DFT results

rhombohedral Al$_2$SnBr$_6$ [#146] / HSE06+D3 / theoretical VBM–CBM gap: 3.14 eV
monoclinic TiP$_4$ [#15] / MS0 / theoretical VBM–CBM gap: 0.00 eV
cubic Nb$_6$CuPb [#200] / HSEsol / theoretical VBM–CBM gap: 0.00 eV
triclinic PdSeICl [#2], 2D slab, 2-layer-thick film / r²SCAN+rVV10 (remark: doubtful: the cells may differ in a second way, such as a distortion that only some of them made, so their differences needn't come from the stated change) / theoretical VBM–CBM gap: 1.14 eV
CdBiS2Cl [C2/m], (100) surface, 12.7 Å film / DFT (PBEsol) / theoretical VBM–CBM gap: 0.75 eV
Ag2ZnSiO4 [I-4], (100) surface, 9.9 Å film / MS0 / theoretical VBM–CBM gap: 1.03 eV
cubic NbVMo$_2$ (110) surface [#225], 6.6 Å thick / DFT (r2SCAN) / theoretical VBM–CBM gap: 0.00 eV
tetragonal La$_3$ZnIn$_2$ (110) surface [#123], 5.3 Å thick / hybrid DFT (HSE06) / theoretical VBM–CBM gap: 0.00 eV
monoclinic RbSnCl$_3$ (001) surface [#11], 7.8 Å thick / hybrid DFT (HSE06) / theoretical VBM–CBM gap: 4.77 eV
rhombohedral ordered In$_{0.2}$Al$_{0.8}$As$_{0.8}$Sb$_{0.2}$ (11$\bar{2}$0) surface [#160], 4.1 Å thick / DFT-LDA / theoretical VBM–CBM gap: 1.79 eV
orthorhombic Al$_2$SSe$_2$ (100) surface [#44], 11.4 Å thick / HISS / theoretical VBM–CBM gap: 3.81 eV
Ca4AgAu2Bi [R-3m] / hybrid DFT (HSE06) / theoretical VBM–CBM gap: 0.00 eV